First-principles data

formula, symmetry, functional, electric field gradient Vzz at the Ga site [10²¹ V/m²], ηQ(Ga), NQR frequency ν_NQR of gallium-69 [MHz], nuclear quadrupole coupling constant (NQCC) of gallium-69 [MHz]
monoclinic GaCs6Sb3, P21/m, r²SCAN, 13.24, 0.12, 27.44, 54.73
orthorhombic Ga4Zn3CuBa16N16, Pmmm, r²SCAN, -21.10, 0.57, 45.93, 87.23